- cubic ordered MgTe0.25Se0.75 [P-43m]: PBEsol E_form -1.1 eV atom⁻¹
- orthorhombic Mg5Hg2SeTe6 [Imm2]: PBE E_form -0.7 eV atom⁻¹
- hexagonal molybdenum phosphide (MoP) [P6_3/mmc]: PET-OMat-S (machine-learned potential) E_form -0.6 eV atom⁻¹
- AgTlSe2 [I-4m2]: r²SCAN E_form 0.0 eV atom⁻¹
- orthorhombic titanium hafnium niobium sulfide (TiHf2NbS8) [Cmm2]: LDA (remark: doubtful: it includes the strain energy of another functional's geometry) E_form -1.4 eV atom⁻¹
- TiSiO4 [F-43m]: PBE E_form -2.9 eV atom⁻¹
- hexagonal TaSiC2 [P6_3mc]: LDA (remark: doubtful: it includes the strain energy of another functional's geometry) E_form 0.1 eV atom⁻¹
- hexagonal scandium manganese gallium germanide (Sc2Mn12GaGe11) [P-6m2]: PBE E_form -0.3 eV atom⁻¹
- orthorhombic yttrium niobate (YNbO4) [Cmmm]: r²SCAN E_form -3.3 eV atom⁻¹
- BiMnO3 [R3]: PBEsol (remark: not the ground state) E_form -1.5 eV atom⁻¹
- orthorhombic titanium tungsten oxide (TiWO5) [Pmc2_1]: r²SCAN (remark: doubtful: it includes the strain energy of another functional's geometry) E_form -2.6 eV atom⁻¹
- Mo2Sn2S5Se3 [Cm]: LDA E_form -0.5 eV atom⁻¹